First-principles data

At the DFT-HSE06 level, ZrRhSb in F-43m shows a theoretical direct band gap of 2.49 eV.